First-principles data

Task: estimate the GGA-PBEsol result for GaBN₂ (P-4m2, No. 115).
Answer: hole mass (harmonic mean over directions) 0.539 m_e, shear modulus (Hill average) 179.4 GPa, Young's modulus (Hill average) 439.0 GPa, elastic constant C11 529.8 GPa and elastic constant C12 60.91 GPa

Q: What does GGA-PBE give for YTaO₄ (P-4m2, No. 115)?
A: The hole mass (harmonic mean over directions) is 1.396 m_e.

Q: What does GGA-PBEsol give for PbMgSSe (R3m)?
A: The hole mass (harmonic mean over directions) is 0.608 m_e.

Task: estimate the rev-vdW-DF2 result for Bi₃SbTe₆ (Pm, No. 6) (uniaxial [100] strain of -1.2%) (remark: doubtful: the gap is so narrow that the bands may be inverted).
Answer: hole mass (harmonic mean over directions) 0.078 m_e

Task: estimate the GGA-PBEsol result for BaSeTe (Cc, No. 9) (remark: doubtful).
Answer: hole mass (harmonic mean over directions) 1.069 m_e

Q: What does GFN1-xTB (tight binding) give for LiAg₃Cl₂Br₂ (P4mm, No. 99)?
A: The hole mass (harmonic mean over directions) is 0.642 m_e.

Task: estimate the GGA-PBE result for SrSnS₂ (P2₁/c, No. 14) (fixed BaSnS₂ cell).
Answer: hole mass (harmonic mean over directions) 0.276 m_e

Q: What does r²SCAN give for CaC2-type BaO₂?
A: The hole mass (harmonic mean over directions) is 2.870 m_e.

Q: What does vdW-DF give for Cu₃BrI₂ (Cm, No. 8) (Cm ordered phase)?
A: The hole mass (harmonic mean over directions) is 0.595 m_e, the shear modulus (Hill average) is 6.94 GPa, the Young's modulus (Hill average) is 19.62 GPa, the highest zone-centre vibration of the computed cell is 151.7 cm⁻¹ and the energy relative to the Imm2 order is 2.708 meV/atom.

Q: What does GGA-PBE give for LuAl3N4 (P3m1)?
A: The hole mass (harmonic mean over directions) is 0.977 m_e.

Q: What does PBE+D3(BJ) give for CrI₂ (P2₁, No. 4) (+4.5% equibiaxial strain in (010)) (remark: doubtful)?
A: The hole mass (harmonic mean over directions) is 1.976 m_e.

Q: What does PBEsol+D3(BJ) give for Mg2SSe (R-3m) (-1.2% biaxial strain in the (11-20) plane)?
A: The hole mass (harmonic mean over directions) is 0.396 m_e, the energy relative to the unstrained cell is 2.595 meV/atom and the mean in-plane stress, positive in tension is -1.995 GPa.

Task: estimate the r²SCAN result for Ba2ZrPbO6 (P4/mmm) (+2% uniaxial strain along [001], other dimensions held) (remark: doubtful).
Answer: hole mass (harmonic mean over directions) 0.873 m_e

Task: estimate the GGA-PBEsol result for ordered Ba₀.₅Ca₀.₅TiO₃ (P4/mmm, No. 123) (under an applied pressure of 8 GPa) (remark: doubtful).
Answer: hole mass (harmonic mean over directions) 1.105 m_e

Task: estimate the GGA-PBEsol result for a two-dimensional (2D) nanosheet of ordered Sb₂Se₁.₅Te₁.₅ (+3% equibiaxial in-plane strain).
Answer: hole mass (harmonic mean over directions) 0.452 m_e, energy relative to the unstrained cell 12.82 meV/atom and mean in-plane stress, positive in tension 2.259 N/m

Task: estimate the TPSS result for ordered Ge₀.₁₂₅Si₀.₈₇₅C (Cm, No. 8) (fixed SnSi₇C₈ cell).
Answer: hole mass (harmonic mean over directions) 0.656 m_e

Task: estimate the GGA-PBEsol result for orthorhombic Ca₃Mn₂O₇ (Cmc2₁, No. 36) (uniaxial [001] strain of -1.5%) (remark: doubtful).
Answer: hole mass (harmonic mean over directions) 2.856 m_e

Q: What does r²SCAN give for scheelite SrWO₄?
A: The hole mass (harmonic mean over directions) is 2.509 m_e.

Task: estimate the GGA-PBEsol result for Ca₂AlBiO₆ (Fm-3m, No. 225) (under an applied pressure of 6 GPa) (remark: doubtful).
Answer: hole mass (harmonic mean over directions) 0.914 m_e

Task: estimate the WC result for thenardite (Na2SO4) (Fddd) (remark: doubtful).
Answer: hole mass (harmonic mean over directions) 4.073 m_e

Task: estimate the GGA-PBE result for Sc2Sb2SeTe5 (Pm).
Answer: hole mass (harmonic mean over directions) 0.506 m_e

Q: What does rev-vdW-DF2 give for MoSeS (P-3m1, No. 164) (+0.8% equibiaxial strain in (0001))?
A: The hole mass (harmonic mean over directions) is 0.814 m_e, the energy relative to the unstrained cell is 1.657 meV/atom and the mean in-plane stress, positive in tension is 1.886 GPa.

Task: estimate the GGA-PBE result for GeTiO3 (Pm-3m) (remark: doubtful).
Answer: hole mass (harmonic mean over directions) 1.747 m_e

Q: What does RPBE give for SrCaTiO4 (I4mm) (-3% biaxial strain in the (001) plane, other dimensions held)?
A: The hole mass (harmonic mean over directions) is 1.473 m_e.

Task: estimate the PBEsol+D3 result for ordered Ga₀.₅Al₀.₅N (P3m1, No. 156) (uniaxial [1-100] strain of -1%).
Answer: hole mass (harmonic mean over directions) 0.587 m_e

Task: estimate the GGA-PBE result for Ge₂AlTaO₆ (Fm-3m, No. 225) (remark: doubtful).
Answer: hole mass (harmonic mean over directions) 0.668 m_e

Q: What does GGA-PBE give for ordered Sn₀.₁Si₀.₉ (Imm2, No. 44)?
A: The hole mass (harmonic mean over directions) is 0.270 m_e.

Q: What does GGA-PBEsol give for GeSiO4 (Cmmm)?
A: The hole mass (harmonic mean over directions) is 1.252 m_e.

Task: estimate the GFN1-xTB (tight binding) result for GeSi₅C₆ (P31m, No. 157) (+0.5% equibiaxial strain in (10-10)).
Answer: hole mass (harmonic mean over directions) 0.986 m_e, energy relative to the unstrained cell 0.782 meV/atom and mean in-plane stress, positive in tension 2.198 GPa

Task: estimate the GGA-PBEsol result for CdZnAl4O8 (F-43m) (remark: doubtful).
Answer: hole mass (harmonic mean over directions) 0.889 m_e

Q: What does PBE+D3(BJ) give for WMoS2Se2 (P-6m2)?
A: The hole mass (harmonic mean over directions) is 0.761 m_e, the shear modulus (Hill average) is 45.41 GPa, the Young's modulus (Hill average) is 108.9 GPa, the elastic constant C11 is 218.6 GPa and the elastic constant C12 is 46.29 GPa.

Q: What does rev-vdW-DF2 give for SnCdO2 (P4/nmm)?
A: The hole mass (harmonic mean over directions) is 0.812 m_e.